Simulation summary

Q: What does DFT-r2SCAN give for IrCr$_3$N (Pm$\bar{3}$m)?
A: The mean Bader atomic volume of chromium is 9.3 Å3, the mean Bader atomic volume of iridium is 21.6 Å3 and the mean Bader atomic volume of nitrogen is 8.7 Å3.

Task: estimate the DFT-r2SCAN result for Mn2Pd3Al (P2/m).
Answer: mean Bader atomic volume of manganese 11.4 Å3, mean Bader atomic volume of palladium 19.2 Å3 and mean Bader atomic volume of aluminum 7.0 Å3

Q: What does r2SCAN+rVV10 give for TlFr$_3$As (Cmcm)?
A: The mean Bader atomic volume of francium is 54.0 Å3, the mean Bader atomic volume of thallium is 45.4 Å3 and the mean Bader atomic volume of arsenic is 46.7 Å3.

Q: What does DFT-r2SCAN give for SnAl$_2$Ni$_9$ (P4/mmm)?
A: The mean Bader atomic volume of nickel is 12.6 Å3, the mean Bader atomic volume of aluminum is 5.1 Å3 and the mean Bader atomic volume of tin is 14.4 Å3.

Task: estimate the DFT-r2SCAN result for Ag2Cu2O3 (I41/amd).
Answer: mean Bader atomic volume of silver 19.1 Å3, mean Bader atomic volume of copper 10.4 Å3 and mean Bader atomic volume of oxygen 11.1 Å3

Task: estimate the DFT-r2SCAN result for Al$_5$IrLa (P4/mmm).
Answer: mean Bader atomic volume of lanthanum 21.6 Å3, mean Bader atomic volume of iridium 42.1 Å3 and mean Bader atomic volume of aluminum 14.4 Å3

Q: What does DFT-r2SCAN give for Sn$_3$Ca$_5$ (P6$_3$/mcm)?
A: The mean Bader atomic volume of calcium is 17.0 Å3 and the mean Bader atomic volume of tin is 57.8 Å3.

Task: estimate the DFT-r2SCAN result for Rh$_2$Y$_3$Ge$_2$ (Pbcm).
Answer: mean Bader atomic volume of yttrium 16.2 Å3, mean Bader atomic volume of rhodium 23.5 Å3 and mean Bader atomic volume of germanium 24.2 Å3

Q: What does DFT-r2SCAN give for Y4PtS2 (Cmcm)?
A: The mean Bader atomic volume of yttrium is 17.8 Å3, the mean Bader atomic volume of platinum is 41.0 Å3 and the mean Bader atomic volume of sulfur is 27.3 Å3.

Task: estimate the DFT-r2SCAN result for Al$_2$In$_3$Ba$_3$ (Cmcm).
Answer: mean Bader atomic volume of barium 31.1 Å3, mean Bader atomic volume of indium 38.7 Å3 and mean Bader atomic volume of aluminum 27.0 Å3

Task: estimate the r2SCAN+rVV10 result for Bi$_2$GaRb$_2$Cs (Ibam).
Answer: mean Bader atomic volume of cesium 44.2 Å3, mean Bader atomic volume of rubidium 34.6 Å3, mean Bader atomic volume of gallium 22.4 Å3 and mean Bader atomic volume of bismuth 61.0 Å3

Task: estimate the DFT-r2SCAN result for Ru$_2$MoV$_3$ (Cmmm).
Answer: mean Bader atomic volume of vanadium 9.7 Å3, mean Bader atomic volume of molybdenum 16.5 Å3 and mean Bader atomic volume of ruthenium 18.1 Å3

Q: What does DFT-r2SCAN give for 6H-ZnRbF$_3$?
A: The mean Bader atomic volume of rubidium is 22.7 Å3, the mean Bader atomic volume of zinc is 8.5 Å3 and the mean Bader atomic volume of fluorine is 13.6 Å3.

Task: estimate the r2SCAN+rVV10 result for La$_2$OTe$_2$ (Ibam).
Answer: mean Bader atomic volume of lanthanum 21.7 Å3, mean Bader atomic volume of oxygen 12.8 Å3 and mean Bader atomic volume of tellurium 42.0 Å3

Task: estimate the DFT-r2SCAN result for TaLa$_2$S$_6$ (P2$_1$/c).
Answer: mean Bader atomic volume of lanthanum 20.3 Å3, mean Bader atomic volume of tantalum 11.7 Å3 and mean Bader atomic volume of sulfur 26.4 Å3

Task: estimate the DFT-r2SCAN result for AlCa$_2$Si$_2$ (P4/mbm).
Answer: mean Bader atomic volume of calcium 14.1 Å3, mean Bader atomic volume of aluminum 19.9 Å3 and mean Bader atomic volume of silicon 29.8 Å3

Q: What does r2SCAN+U give for Sr5Ca3CoFe7O24 (Cm)?
A: The mean Bader atomic volume of strontium is 14.8 Å3, the mean Bader atomic volume of calcium is 11.6 Å3, the mean Bader atomic volume of cobalt is 7.0 Å3, the mean Bader atomic volume of iron is 6.6 Å3 and the mean Bader atomic volume of oxygen is 11.8 Å3.

Q: What does r2SCAN+rVV10 give for Ba$_3$P$_2$O (Pbam)?
A: The mean Bader atomic volume of barium is 26.4 Å3, the mean Bader atomic volume of phosphorus is 31.8 Å3 and the mean Bader atomic volume of oxygen is 16.7 Å3.

Q: What does DFT-r2SCAN give for In$_5$Rh$_6$La (Cmmm)?
A: The mean Bader atomic volume of lanthanum is 18.1 Å3, the mean Bader atomic volume of rhodium is 18.7 Å3 and the mean Bader atomic volume of indium is 15.8 Å3.

Task: estimate the r2SCAN+U result for CrMgAgF$_6$ (P$\bar{3}$1c).
Answer: mean Bader atomic volume of silver 20.2 Å3, mean Bader atomic volume of magnesium 4.5 Å3, mean Bader atomic volume of chromium 7.5 Å3 and mean Bader atomic volume of fluorine 14.7 Å3

Q: What does DFT-r2SCAN give for LaRhGeSi (P21/m)?
A: The mean Bader atomic volume of lanthanum is 21.9 Å3, the mean Bader atomic volume of rhodium is 20.3 Å3, the mean Bader atomic volume of germanium is 23.4 Å3 and the mean Bader atomic volume of silicon is 13.5 Å3.

Task: estimate the DFT-r2SCAN result for YScAgZn (F-43m).
Answer: mean Bader atomic volume of yttrium 16.4 Å3, mean Bader atomic volume of scandium 13.2 Å3, mean Bader atomic volume of silver 29.5 Å3 and mean Bader atomic volume of zinc 26.4 Å3

Task: estimate the r2SCAN+rVV10 result for TeSe$_3$O (P1).
Answer: mean Bader atomic volume of tellurium 24.3 Å3, mean Bader atomic volume of selenium 31.6 Å3 and mean Bader atomic volume of oxygen 15.3 Å3

Task: estimate the r2SCAN+rVV10 result for C$_8$H$_{16}$N$_4$S$_2$ (C2/c).
Answer: mean Bader atomic volume of carbon 7.9 Å3, mean Bader atomic volume of hydrogen 5.5 Å3, mean Bader atomic volume of nitrogen 13.2 Å3 and mean Bader atomic volume of sulfur 31.1 Å3